Calculated properties

Ru at the Σ9 (221)[1-10] symmetric tilt grain boundary in bcc Mo, most stable interstitial site, one solute atom per 0.89 nm² by DFT-r2SCAN (remark: this method missed its lab check) -> E_seg vs. substitutional solute in bulk Mo (E_seg < 0: segregation favored) -0.67 eV